Task: estimate the DFT (r2SCAN) result for GaCdPS (R3m, no. 160).
Answer: bulk/shear modulus ratio 2.11, P-wave velocity V_P 5.11 km/s, shear wave velocity 2.75 km/s, average sound speed v_avg 3.08 km/s, Debye temperature 324 K and minimal lattice thermal conductivity (k_min) 0.74 W/(m K)

Q: What does r2SCAN+rVV10 give for Na2Mg2(C2O4)3·2H2O (P21/c, no. 14)?
A: The bulk/shear modulus ratio is 2.11, the P-wave velocity V_P is 5.05 km/s, the shear wave velocity is 2.72 km/s, the average sound speed v_avg is 3.04 km/s, the Debye temperature is 409 K and the minimal lattice thermal conductivity (k_min) is 1.2 W/(m K).

Q: What does DFT (r2SCAN) give for Ni5CoAs (P4/mmm, no. 123) (remark: metallic, and in good metals electrons carry most of the heat)?
A: The bulk/shear modulus ratio is 2.48, the P-wave velocity V_P is 5.81 km/s, the shear wave velocity is 2.97 km/s, the average sound speed v_avg is 3.33 km/s, the Debye temperature is 437 K and the minimal lattice thermal conductivity (k_min) is 1.3 W/(m K).

Task: estimate the DFT (r2SCAN) result for CuMgSc4 (P4/mmm, no. 123) (remark: metallic, and in good metals electrons carry most of the heat).
Answer: bulk/shear modulus ratio 1.69, P-wave velocity V_P 5.63 km/s, shear wave velocity 3.24 km/s, average sound speed v_avg 3.59 km/s, Debye temperature 383 K and minimal lattice thermal conductivity (k_min) 0.86 W/(m K)

Q: What does r2SCAN+rVV10 give for C13H10N4S (C2/c, no. 15)?
A: The bulk/shear modulus ratio is 2.01, the P-wave velocity V_P is 3.69 km/s, the shear wave velocity is 2.02 km/s, the average sound speed v_avg is 2.25 km/s, the Debye temperature is 307 K and the minimal lattice thermal conductivity (k_min) is 0.90 W/(m K).

Q: What does DFT (r2SCAN) give for YScPtAu (P4mm) (remark: metallic, and in good metals electrons carry most of the heat)?
A: The bulk/shear modulus ratio is 3.35, the P-wave velocity V_P is 3.90 km/s, the shear wave velocity is 1.80 km/s, the average sound speed v_avg is 2.03 km/s, the Debye temperature is 222 K and the minimal lattice thermal conductivity (k_min) is 0.56 W/(m K).

Q: What does DFT (r2SCAN) give for Pd2MgYAs2 (P63/mmc, no. 194) (remark: metallic, and in good metals electrons carry most of the heat)?
A: The bulk/shear modulus ratio is 3.24, the P-wave velocity V_P is 4.48 km/s, the shear wave velocity is 2.09 km/s, the average sound speed v_avg is 2.36 km/s, the Debye temperature is 267 K and the minimal lattice thermal conductivity (k_min) is 0.70 W/(m K).

Task: estimate the DFT (r2SCAN) result for Zn3PdY3 (Imm2, no. 44) (remark: metallic, and in good metals electrons carry most of the heat).
Answer: bulk/shear modulus ratio 2.94, P-wave velocity V_P 4.07 km/s, shear wave velocity 1.97 km/s, average sound speed v_avg 2.21 km/s, Debye temperature 235 K and minimal lattice thermal conductivity (k_min) 0.57 W/(m K)

Q: What does DFT (r2SCAN) give for Co2Zr9P4 (P4/mbm, no. 127) (remark: metallic, and in good metals electrons carry most of the heat)?
A: The bulk/shear modulus ratio is 1.65, the P-wave velocity V_P is 6.26 km/s, the shear wave velocity is 3.62 km/s, the average sound speed v_avg is 4.02 km/s, the Debye temperature is 458 K and the minimal lattice thermal conductivity (k_min) is 1.1 W/(m K).

Q: What does DFT (r2SCAN) give for NbAsO4 (Pna21, no. 33)?
A: The bulk/shear modulus ratio is 1.55, the P-wave velocity V_P is 5.06 km/s, the shear wave velocity is 2.98 km/s, the average sound speed v_avg is 3.30 km/s, the Debye temperature is 414 K and the minimal lattice thermal conductivity (k_min) is 1.1 W/(m K).

Q: What does DFT (r2SCAN) give for SnAuMg4 (R-3m, no. 166) (remark: metallic, and in good metals electrons carry most of the heat)?
A: The bulk/shear modulus ratio is 2.38, the P-wave velocity V_P is 4.08 km/s, the shear wave velocity is 2.12 km/s, the average sound speed v_avg is 2.37 km/s, the Debye temperature is 246 K and the minimal lattice thermal conductivity (k_min) is 0.56 W/(m K).

Task: estimate the r2SCAN+U result for CsMoP2O7 (P21/c).
Answer: bulk/shear modulus ratio 1.63, P-wave velocity V_P 5.22 km/s, shear wave velocity 3.03 km/s, average sound speed v_avg 3.37 km/s, Debye temperature 405 K and minimal lattice thermal conductivity (k_min) 1.0 W/(m K)

Q: What does DFT (r2SCAN) give for ordered Mg0.5Hg0.5S (Pmc21, no. 26)?
A: The bulk/shear modulus ratio is 3.38, the P-wave velocity V_P is 4.06 km/s, the shear wave velocity is 1.87 km/s, the average sound speed v_avg is 2.11 km/s, the Debye temperature is 217 K and the minimal lattice thermal conductivity (k_min) is 0.52 W/(m K).

Task: estimate the DFT (r2SCAN) result for Ru3Zr5 (P4/mmm, no. 123) (remark: metallic, and in good metals electrons carry most of the heat).
Answer: bulk/shear modulus ratio 2.18, P-wave velocity V_P 5.43 km/s, shear wave velocity 2.90 km/s, average sound speed v_avg 3.24 km/s, Debye temperature 364 K and minimal lattice thermal conductivity (k_min) 0.89 W/(m K)

Task: estimate the DFT (r2SCAN) result for ordered RuSe0.5S1.5 (P21, no. 4).
Answer: bulk/shear modulus ratio 1.42, P-wave velocity V_P 7.07 km/s, shear wave velocity 4.27 km/s, average sound speed v_avg 4.72 km/s, Debye temperature 562 K and minimal lattice thermal conductivity (k_min) 1.4 W/(m K)

Task: estimate the DFT (r2SCAN) result for TaMgSrBaO6 (F-43m, no. 216) (remark: metallic, and in good metals electrons carry most of the heat).
Answer: bulk/shear modulus ratio 1.84, P-wave velocity V_P 5.90 km/s, shear wave velocity 3.31 km/s, average sound speed v_avg 3.68 km/s, Debye temperature 462 K and minimal lattice thermal conductivity (k_min) 1.2 W/(m K)